Computed values

Be on Si's site next to Mg on Si's site in 4H-SiC (P63mc) (4H polytype, charge -1, spin 1/2, on the hexagonal site of Si and the hexagonal site of Si, about C1 symmetry, nucleus: C with 3 Si at 1.83 to 1.85 Å and 1 Mg at 2.12 Å, 3.38 Å from the atom with the most spin) was studied in PBEsol on HSE06 geometries (remark: may be spin-contaminated), where its A_iso(¹³C) equals 12.2 MHz, its dipolar ¹³C hyperfine coupling constant T (A∥ = a_iso + 2T) equals 12.1 MHz and its spin density integrated over the atom's Voronoi cell equals 0.124 electrons. Within DD-PBE0 on HSE06 geometries, Mg on C's site next to Sn on C's site in C (Fd-3m) (charge -1, spin 1/2, about C1 symmetry, nucleus: C with 3 C at 1.43 to 1.55 Å and 1 Mg at 1.82 Å, with the most spin) is found to have an A_iso(¹³C) of 152 MHz, a dipolar ¹³C hyperfine coupling constant T (A∥ = a_iso + 2T) of 46.8 MHz and a spin density integrated over the atom's Voronoi cell of 0.379 electrons.